First-principles data

| crystal | symmetry | case | functional | remark | result |
|---|---|---|---|---|---|
| iridium (Ir) | No. 225 | freestanding 0.67 nm (111) film, 3 monolayers, 300 K, transport along [10-1] | RPBE on rescaled r²SCAN geometries | not checked against measurements | width-normalized ballistic conductance 18.0 G₀/nm; conductance per unit cross-section in the ballistic limit 2.07 ×10¹⁵ S/m²; ballistic conductance per unit area relative to bulk 1.04; electrical conductivity normalized to the bulk value for the same constant relaxation time 0.805 |
| copper dialuminide (CuAl2) | No. 140 | freestanding 1.98 nm (110) film, 19 atomic planes, Al termination top and bottom, bulk-truncated d_12(Al–Cu) = 0.77 Å, 300 K, I ∥ [1-1-1] | DFT (r2SCAN) | not checked against measurements | conductance per unit width in the ballistic limit (Fermi energy shifted by -0.2 eV) 21.2 G₀/nm; conductance per unit width in the ballistic limit (Fermi energy shifted by -0.1 eV) 21.4 G₀/nm; conductance per unit width in the ballistic limit (Fermi energy shifted by +0.1 eV) 21.9 G₀/nm; conductance per unit width in the ballistic limit (Fermi energy shifted by +0.2 eV) 21.0 G₀/nm |
| Ta | Im-3m | free-standing 0.7 nm thick (110) film, 3 atomic layers, with 6.5 O atoms/nm² adsorbed in an ordered layer on the top face, 300 K, current along [1-1-1] | PBEsol on rescaled r²SCAN geometries | not checked against measurements | conductance per unit width in the ballistic limit (Fermi energy shifted by -0.2 eV) 7.66 G₀/nm; conductance per unit width in the ballistic limit (Fermi energy shifted by -0.1 eV) 8.24 G₀/nm; conductance per unit width in the ballistic limit (Fermi energy shifted by +0.1 eV) 8.23 G₀/nm; conductance per unit width in the ballistic limit (Fermi energy shifted by +0.2 eV) 8.56 G₀/nm |
| NiAl | Pm-3m | free-standing 1.21 nm thick (110) film, 6 atomic layers, with 8.6 O atoms/nm² adsorbed in an ordered layer on the top face, 300 K, current along [1-10] | PBEsol on rescaled r²SCAN geometries | not checked against measurements | conductance per unit width in the ballistic limit (Fermi energy shifted by -0.2 eV) 8.18 G₀/nm; conductance per unit width in the ballistic limit (Fermi energy shifted by -0.1 eV) 8.06 G₀/nm; conductance per unit width in the ballistic limit (Fermi energy shifted by +0.1 eV) 8.10 G₀/nm; conductance per unit width in the ballistic limit (Fermi energy shifted by +0.2 eV) 8.70 G₀/nm |
| Os | P63/mmc | free-standing 4.97 nm thick (0001) film, 23 atomic layers, 300 K, current along [1-100] | DFT (r2SCAN) | not checked against measurements | width-normalized ballistic conductance 76.2 G₀/nm; conductance per unit cross-section in the ballistic limit 1.19 ×10¹⁵ S/m²; ballistic conductance per unit area relative to bulk 1.06; electrical conductivity normalized to the bulk value for the same constant relaxation time 0.984 |
| cobalt disilicide (CoSi2) | No. 225 | freestanding 0.71 nm (100) film, 5 atomic layers, Si-terminated on both sides, ordered O adlayer of 7.1 atoms/nm² on the top surface, T = 300 K, transport along [001] | PBEsol on rescaled r²SCAN geometries | not checked against measurements | width-normalized ballistic conductance 5.89 G₀/nm; conductance per unit cross-section in the ballistic limit 0.645 ×10¹⁵ S/m²; ballistic conductance per unit area relative to bulk 0.800; electrical conductivity normalized to the bulk value for the same constant relaxation time 0.472; fraction of the adsorbate-free film's ballistic conductance along the same lattice direction 0.789 |
| molybdenum phosphide (MoP) | No. 187 | freestanding 0.49 nm (11-20) film, 3 monolayers, 300 K, transport along [0001] | RPBE on rescaled r²SCAN geometries | not checked against measurements | width-normalized ballistic conductance 1.81 G₀/nm; conductance per unit cross-section in the ballistic limit 0.288 ×10¹⁵ S/m²; ballistic conductance per unit area relative to bulk 0.391; electrical conductivity normalized to the bulk value for the same constant relaxation time 0.271 |
| molybdenum disilicide (MoSi2) | No. 139 | freestanding 0.68 nm (110) film, thickness: 3 atomic layers, top-side adsorbate: ordered H at 5.6 atoms/nm², temperature: 300 K, transport direction: [1-1-1] | DFT (r2SCAN) | not checked against measurements | width-normalized ballistic conductance 3.41 G₀/nm; conductance per unit cross-section in the ballistic limit 0.389 ×10¹⁵ S/m²; ballistic conductance per unit area relative to bulk 2.88; electrical conductivity normalized to the bulk value for the same constant relaxation time 1.92; fraction of the adsorbate-free film's ballistic conductance along the same lattice direction 0.686 |
| platinum (Pt) | No. 225 | freestanding 0.45 nm (111) film, 2 monolayers, 300 K, transport along [1-21] | PBEsol + non-self-consistent spin-orbit coupling | not checked against measurements | width-normalized ballistic conductance 10.2 G₀/nm; conductance per unit cross-section in the ballistic limit 1.76 ×10¹⁵ S/m²; ballistic conductance per unit area relative to bulk 0.989; electrical conductivity normalized to the bulk value for the same constant relaxation time 0.977 |
| rhodium aluminide (RhAl) | No. 221 | freestanding 2.32 nm (110) film, 11 monolayers, 300 K, transport along [1-10] | DFT (r2SCAN) | not checked against measurements | conductance per unit width in the ballistic limit (Fermi energy shifted by -0.2 eV) 10.3 G₀/nm; conductance per unit width in the ballistic limit (Fermi energy shifted by -0.1 eV) 10.3 G₀/nm; conductance per unit width in the ballistic limit (Fermi energy shifted by +0.1 eV) 11.0 G₀/nm; conductance per unit width in the ballistic limit (Fermi energy shifted by +0.2 eV) 12.4 G₀/nm |
| nickel disilicide (NiSi2) | No. 225 | freestanding 0.62 nm (111) film, 6 atomic layers, Si termination top and bottom, bulk-truncated d_12(Si–Ni) = 0.78 Å, ordered F adatoms (8 nm⁻²) on the top face only, 300 K, I ∥ [1-21] | RPBE on rescaled r²SCAN geometries | not checked against measurements | width-normalized ballistic conductance 5.56 G₀/nm; conductance per unit cross-section in the ballistic limit 0.681 ×10¹⁵ S/m²; ballistic conductance per unit area relative to bulk 1.10; electrical conductivity normalized to the bulk value for the same constant relaxation time 1.08 |
| AlIr | No. 221 | freestanding 2.96 nm (110) film, 14 monolayers, 300 K, transport along [1-10] | RPBE on rescaled r²SCAN geometries | not checked against measurements | width-normalized ballistic conductance 10.5 G₀/nm; conductance per unit cross-section in the ballistic limit 0.272 ×10¹⁵ S/m²; ballistic conductance per unit area relative to bulk 0.846; electrical conductivity normalized to the bulk value for the same constant relaxation time 0.673 |
| molybdenum (Mo) | No. 229 | freestanding 2.9 nm (110) film, thickness: 13 atomic layers, top-side adsorbate: ordered N at 7.1 atoms/nm², temperature: 300 K, transport direction: [1-1-1] | DFT (r2SCAN) | not checked against measurements | width-normalized ballistic conductance 36.2 G₀/nm; conductance per unit cross-section in the ballistic limit 0.968 ×10¹⁵ S/m²; ballistic conductance per unit area relative to bulk 0.804; electrical conductivity normalized to the bulk value for the same constant relaxation time 0.647; fraction of the adsorbate-free film's ballistic conductance along the same lattice direction 0.781 |
| ruthenium (Ru) | No. 194 | freestanding 0.23 nm (10-10) film, 2 atomic layers, both surfaces Ru-terminated and cleaved 0.78 Å above the next layer, T = 300 K, transport along [1-210] | DFT (r2SCAN) | not checked against measurements; the relaxation wasn't fully converged; magnetic here, unlike the bulk, perhaps spuriously | width-normalized ballistic conductance 6.09 G₀/nm; conductance per unit cross-section in the ballistic limit 2.01 ×10¹⁵ S/m²; ballistic conductance per unit area relative to bulk 1.38; electrical conductivity normalized to the bulk value for the same constant relaxation time 1.36; percentage of ballistic conductance carried by majority-spin electrons 40 % |
| cobalt (Co) | No. 225 | freestanding 0.4 nm (111) film, 2 monolayers, 300 K, transport along [10-1] | r²SCAN on rescaled PBEsol geometries | not checked against measurements | width-normalized ballistic conductance 5.62 G₀/nm; conductance per unit cross-section in the ballistic limit 1.07 ×10¹⁵ S/m²; ballistic conductance per unit area relative to bulk 0.827; electrical conductivity normalized to the bulk value for the same constant relaxation time 0.864; percentage of ballistic conductance carried by majority-spin electrons 56 % |
| Pd2Si | P-62m | free-standing 0.55 nm thick (0001) film, 3 atomic layers, both faces Pd/Si-terminated and cut 1.75 Å above the next Pd/Si layer, 300 K, current along [11-20] | PBEsol + non-self-consistent spin-orbit coupling on rescaled r²SCAN geometries | not checked against measurements | width-normalized ballistic conductance 4.76 G₀/nm; conductance per unit cross-section in the ballistic limit 0.681 ×10¹⁵ S/m²; ballistic conductance per unit area relative to bulk 1.95; electrical conductivity normalized to the bulk value for the same constant relaxation time 1.13 |